crystal & space group & system & theory & remark & isotropic hyperfine interaction with the oxygen-17 nucleus [MHz] & ¹⁷O dipolar hyperfine coupling T (A∥ = a_iso + 2T) [MHz] & ¹⁷O quadrupolar coupling constant C_Q [MHz] & ∫(ρ↑ − ρ↓) dV over the atom's Voronoi cell [electrons] \\
\hline
HfZrO4 & Pc & Al on Zr's site next to Al on Zr's site, polar orthorhombic phase, Hf and Zr in alternate (001) planes, charge -1, spin 1/2, about C1 symmetry, nucleus: O with 1 Al at 1.87 Å and 1 Hf at 2.21 Å, with the most spin & PBEsol on HSE06 geometries & this charge is never the stable one & -29.0 & -93.9 & -9.44 & 0.615 \\